Calculated properties

With r2SCAN+rVV10 shifted to the HSE06 gap, we obtain for C18H16N2O4 [P-1] a refractive index in the long-wavelength limit of 1.90, an electronic part of the relative permittivity (ε<sub>el</sub>) of 3.60, a refractive index at a wavelength of 589 nm of 2.02, a birefringence in the long-wavelength limit of 0.756, an optical birefringence at 589 nm of 0.969 and a lowest photon energy with direct absorption coefficient α<sub>dir</sub> ≥ 1 μm⁻¹ of 3.52 eV.
With r2SCAN, we obtain for La2Ru3IrGe4 [P-4m2] a La 5d partial density of states at the Fermi level per eV per La atom of 0.56, a La 4f partial density of states at the Fermi level per eV per La atom of 0.068, a Ru 4d partial density of states at the Fermi level per eV per Ru atom of 0.46, an Ir 5d partial density of states at the Fermi level per eV per Ir atom of 0.25, a Ge 4s partial density of states at the Fermi level per eV per Ge atom of 0.027 and a Ge 4p partial density of states at the Fermi level per eV per Ge atom of 0.19.
Calculations on ScNiRhAu [Pmmm] with r2SCAN yield a nearest-neighbour bond length d(Ni–Au) of 2.69 Å and a nearest-neighbour bond length d(Sc–Rh) of 2.69 Å.
With r2SCAN, we obtain for Mn<sub>3</sub>B<sub>4</sub> [Immm, No. 71] an average Bader volume of Mn of 8.7 Å³ and an average Bader volume of B of 7.7 Å³.
Calculations on B4CrLa [Pbam, No. 55] with r2SCAN yield a shear elastic modulus of 160 GPa, a modulus of elasticity of 370 GPa, a Poisson's ratio ν of 0.15, a ρ of 5.89 g/cm³, a bulk modulus of elasticity of 178 GPa and an A^U of 0.23.
With r2SCAN, we obtain for MnFe<sub>5</sub> [Cmmm, No. 65] a d ln M/d ln V of 0.57 and a bulk modulus of elasticity of 147 GPa.
With r2SCAN+U, we obtain for TbNi(SO4)(OH)3 [P212121] an average Bader volume of Tb of 13.5 Å³, an average Bader volume of Ni of 8.9 Å³, an average Bader volume of H of 2.9 Å³, an average Bader volume of S of 3.4 Å³ and an average Bader volume of O of 14.1 Å³.
Calculations on CaNi4Ga2 [P42/mnm] with r2SCAN yield a ρ × λ (worst axis) of 20.2 ×10⁻¹⁶ Ω m².
Calculations on Rb<sub>2</sub>NaTiF<sub>6</sub> [Immm, No. 71] with HSE06 yield a calculated bandgap energy of 3.25 eV.
Calculations on C26H36N2O6P2 [P-1] with r2SCAN+SOC yield a VB spin splitting of 0.00 meV, a valence-band spin-splitting coefficient α of 0.00 eV Å, a spin splitting of the conduction band of 0.00 meV and a conduction-band spin-splitting constant α of 0.00 eV Å.
With r2SCAN shifted to the HSE06 gap, we obtain for ZnSeO<sub>4</sub> [Pmn2<sub>1</sub>, No. 31] a lowest photon energy with direct absorption coefficient α<sub>dir</sub> ≥ 1 μm⁻¹ of 5.07 eV, a calculated onset–gap separation (E<sub>onset</sub> − E<sub>gap</sub>) of 0.54 eV, a lowest photon energy with direct absorption coefficient α<sub>dir</sub> ≥ 10 μm⁻¹ of 5.96 eV, a direct optical absorption coefficient α at λ = 589 nm of 0.00 per μm and an ideal solar conversion efficiency of a 0.5 micron thick PV cell without phonon-assisted absorption of 0.0 %.
With r2SCAN+rVV10, we obtain for Sc<sub>5</sub>SbTe<sub>4</sub> [Immm, No. 71] a Sc 3d partial density of states at the Fermi level per eV per Sc atom of 1.14, a Sb 5s partial density of states at the Fermi level per eV per Sb atom of 0.005, a Sb 5p partial density of states at the Fermi level per eV per Sb atom of 0.081, a Te 5s partial density of states at the Fermi level per eV per Te atom of 0.006 and a Te 5p partial density of states at the Fermi level per eV per Te atom of 0.066.